Computed values

Crystal; Symmetry; System; Method; Remark; Mode frequency (harmonic) [cm⁻¹]; Harmonic LVM frequency (defect nitrogen as ¹⁵N instead of ¹⁴N) [cm⁻¹]
monoclinic HfO2; P21/c; N on O's site next to Sr on Hf's site, charge -1, at a 3-fold site of O, C1 symmetry, local vibrational mode: the only one; DFT (r2SCAN); "its lab check passed, but had no case like this; may lie within the host's longitudinal optical band"; 853; 835